Calculated properties

- HfCu2P2 [P-3m1], tellurium atom occupying a phosphorus lattice site, 1 in 12: PBEsol energy of substitution 1.47 eV